Computed values

At the r2SCAN meta-GGA level, CaRu2 (Cmcm) shows a volume of 17.6 Å³/atom.